Calculated properties

BeMg4Se3Te2 (No. 44); MACE-MPA-0 (machine-learned potential); E_form: -0.97 eV atom⁻¹
Pb2Zn2S3Se (P3m1); WC; E_form: -0.48 eV atom⁻¹
Mg2HgSSe2 (No. 156); DFT-HSE06; E_form: -1.06 eV atom⁻¹
Mg2Pb3S5 (No. 166); DFT-r2SCAN; E_form: -1.02 eV atom⁻¹
MoCoRh5Al (Pmmm); DFT-HSE06; E_form: -0.36 eV atom⁻¹
YIrAl2 (No. 63); optB86b-vdW (remark: doubtful: it includes the strain energy of another functional's geometry); E_form: -0.86 eV atom⁻¹
TaPdNi2Ge2 (P4mm); DFT-r2SCAN; E_form: -0.31 eV atom⁻¹
La2PdGe (No. 38); LDA+SOC (remark: doubtful: it includes the strain energy of another functional's geometry); E_form: -0.77 eV atom⁻¹
TlSiS3 (No. 162); rVV10; E_form: -0.44 eV atom⁻¹
zinc-blende BeSe (F-43m); rev-vdW-DF2; E_form: -0.84 eV atom⁻¹
ZrNbGe2Sb2 (No. 99); r2SCAN+D3(BJ); E_form: -0.55 eV atom⁻¹
K2PtS2 (No. 36); SevenNet-0 (machine-learned potential); E_form: -0.94 eV atom⁻¹